AuCu3-type ScIn3 (space group Pm-3m), dilute Cu solute
functional: r2SCAN
E_sol(Cu_In): 0.08 eV
solution energy of Cu on the In site at saturation: 0.22 eV
Cu_In defect relaxation volume ΔV_rel: -16.3 Å³
solute–vacancy binding energy of Cu substituting for In: -0.01 eV